Within RPBE, hexagonal titanium diboride [P6/mmm, #191] (AlB2-type phase, under pure shear stress on (0001) along [1-100]) (remark: not checked against measurements) is found to have an engineering shear strain γ at the ideal shear strength of 28 %.
cubic niobium carbide [Fm-3m, #225] ((110)[1-10] shear loading, all other σij = 0) was studied in r²SCAN (remark: not checked against measurements; in r2SCAN an instability sets in before the peak), where its engineering shear strain γ at the ideal shear strength equals 21 %.
Within RPBE, cubic cobalt aluminide [Pm-3m, #221] ((110)[1-11] shear loading, all other σij = 0) (remark: not checked against measurements) is found to have an engineering shear strain γ at the ideal shear strength of 31.5 %.